First-principles data

CaPb2SnTe4 (P2/m); HSE (remark: without LO-TO splitting); highest phonon wavenumber at q = 0 (without LO–TO splitting): 168 cm^-1
NPtScTi₂ (I4/mcm); GGA-PBEsol; isotropic shear modulus μ (Hill approximation): 96.29 GPa; E_VRH: 247.2 GPa; c11: 326.1 GPa; c12: 117.0 GPa; c13: 130.1 GPa; c33: 306.6 GPa
NaGeH (P21/m); MS2 (remark: doubtful: it includes the strain energy of another functional's geometry); E_f: -0.14 eV atom⁻¹
NaZnAsO4 (I-4), -2% uniaxial strain along [100]; HSEsol; calculated direct gap Eg,dir: 5.167 eV